Simulation summary

formula  symmetry  system  functional  result
cubic Al (aluminum)  #225  cleavage along a (111) plane doped with Si at Al sites, 3.63 Si atoms/nm² (1 per 4 primitive surface cells), charge-neutral supercell, cleaved between atomic layers 2.30 Å apart  r2SCAN meta-GGA  unrelaxed E_sep (opening δ = 0.25 Å) 0.158 J m⁻²; unrelaxed E_sep (opening δ = 0.45 Å) 0.406 J m⁻²; unrelaxed E_sep (opening δ = 0.65 Å) 0.662 J m⁻²; unrelaxed E_sep (opening δ = 0.9 Å) 0.937 J m⁻²; unrelaxed E_sep (opening δ = 1.4 Å) 1.316 J m⁻²; unrelaxed E_sep (opening δ = 2.2 Å) 1.612 J m⁻²
hexagonal Co (cobalt)  #194  cleavage along a (0001) plane doped with Nb at Co sites, 4.78 Nb atoms/nm² (1 per 4 primitive surface cells), charge-neutral supercell, cleaved between atomic layers 1.98 Å apart  DFT (PBEsol)  unrelaxed E_sep (opening δ = 2.2 Å) 4.724 J m⁻²; ideal work of separation (rigid, fully separated) 5.120 J m⁻²